At the r2SCAN+D3(BJ) level, hexagonal BiSF (P6_3mc, hexagonal) shows a ΔHf of -1.39 eV atom⁻¹.
According to DFT (LDA), trigonal SnSi3CGe3 (P3m1, trigonal) (remark: doubtful: it includes the strain energy of another functional's geometry) has a ΔHf of 0.23 eV atom⁻¹.
According to DFT (r2SCAN), tetragonal BaSrCa2S8 (P422, tetragonal) has a ΔHf of -1.60 eV atom⁻¹.
At the DFT (PBEsol) level, trigonal Pt2PdNi3 (P3m1, trigonal) shows a ΔHf of 0.04 eV atom⁻¹.